W (Im-3m), Mo on W's site at the 1/2⟨111⟩ edge dislocation, Burgers vector 1/2⟨111⟩, line along ⟨112⟩, glide plane (110), one defect per 7.7 Å of line by DFT (PBEsol) (remark: the same calculation in r2SCAN missed its lab check) => defect–dislocation binding energy, positive for attraction 0.13 eV
cubic gallium arsenide (F4̄3m), Si substituting for As at the Ga core of a 90° Shockley partial, Burgers vector 1/6⟨112⟩, line along ⟨110⟩, glide plane (111), core structure: glide set, with the double-period reconstruction, one defect per 16.0 Å of line by dielectric-dependent r²SCAN hybrid on r²SCAN geometries (remark: the same calculation in r2SCAN missed its lab check in Si; includes the potential of a charged line, which depends on the cell) => segregation energy from the bulk (charge state -1) to the dislocation core (charge state +1), Fermi level at mid-gap, sign chosen so that positive means attraction 0.05 eV
cubic silicon (Fd3̄m), Pt substituting for Si at the 90° Shockley partial, Burgers vector 1/6⟨112⟩, line along ⟨110⟩, glide plane (111), core structure: glide set, with the double-period reconstruction, one defect per 15.4 Å of line by r2SCAN meta-GGA (remark: this method missed its lab check) => E_b to the dislocation (q = 0, E_b > 0 attractive) 1.09 eV, E_b to the dislocation (q = -1, E_b > 0 attractive) 1.16 eV
hexagonal silicon carbide (P6₃mc), interstitial sodium at the basal 30° Shockley partial with an carbon core, 4H polytype, Burgers vector 1/3⟨1-100⟩, line along ⟨11-20⟩, glide plane (0001), core structure: glide set, with its core atoms paired along the line, one defect per 12.3 Å of line by r2SCAN meta-GGA (remark: this method missed its lab check in Si) => E_b to the dislocation (q = +1, E_b > 0 attractive) 3.17 eV
cubic iridium (Fm3̄m), S_i at the 1/2⟨110⟩ 60° dislocation, Burgers vector 1/2⟨110⟩, line along ⟨110⟩, glide plane (111), one defect per 8.1 Å of line by DFT (PBEsol) (remark: the same calculation in r2SCAN missed its lab check in other metals) => defect–dislocation binding energy, positive for attraction 3.66 eV
Mo (Im-3m), P on Mo's site at the 1/2⟨111⟩ edge dislocation, Burgers vector 1/2⟨111⟩, line along ⟨112⟩, glide plane (110), one defect per 7.7 Å of line by DFT (PBEsol) (remark: the same calculation in r2SCAN missed its lab check in other metals) => defect–dislocation binding energy, positive for attraction 1.60 eV
cubic germanium (Fd3̄m), Sb substituting for Ge at an undissociated screw dislocation, Burgers vector 1/2⟨110⟩, line along ⟨110⟩, core structure: glide set, reconstructed with a double period, one defect per 16.1 Å of line by HSE06 on r²SCAN geometries (remark: the same calculation in r2SCAN missed its lab check in Si; an electronic state is unsure) => E_b to the dislocation (q = +1, E_b > 0 attractive) 0.23 eV
cubic copper (Fm3̄m), substitutional Si on the Cu site at the 1/2⟨110⟩ 60° dislocation, Burgers vector 1/2⟨110⟩, line along ⟨110⟩, glide plane (111), one defect per 7.6 Å of line by r²SCAN on PBEsol geometries (remark: this method missed its lab check) => defect–dislocation binding energy, positive for attraction 0.14 eV
GaN (P63mc), Cr on Ga's site at the threading screw (c-type) dislocation, Burgers vector [0001], line along [0001], lowest core structure found, one defect per 10.4 Å of line by HSE06 on r²SCAN geometries (remark: the same calculation in r2SCAN missed its lab check in Si) => defect–dislocation interaction energy, attraction counted as positive, Fermi energy 1.36 eV above the valence band edge 1.16 eV, defect–dislocation interaction energy, attraction counted as positive, Fermi energy 3.07 eV above the valence band edge 1.60 eV